Formula & Symmetry & Method & Bulk modulus −V(∂P/∂V) [GPa] \\
\hline
CaMoON$_2$ & P1 & r²SCAN & 125 \\
La4CuAg & P4/mmm & r²SCAN & 37.7 \\
Sc$_3$Ag$_2$C (scandium silver carbide) & Cmmm & r²SCAN & 88.7 \\
Hf$_4$TiN$_4$ (hafnium titanium nitride) & I4/m & r²SCAN & 225 \\
MgVIr2 & P4/mmm & r²SCAN & 184 \\
Ba8Rh3Se & R-3m & r²SCAN+rVV10 & 11.2 \\
HfZrIr2Sb2 & Pm & r²SCAN & 166 \\
Ag$_2$SeF$_6$ & C2/m & r²SCAN & 28.6 \\
Ta2VRh & P4/mmm & r²SCAN & 225 \\
C10H14Cu2I2N4Se2 & P21/c & r²SCAN+rVV10 & 18.7 \\
YbIr$_3$B$_2$ (ytterbium iridium boride) & P6/mmm & r²SCAN & 254 \\
V$_4$C$_2$PS & P-6m2 & r²SCAN & 220 \\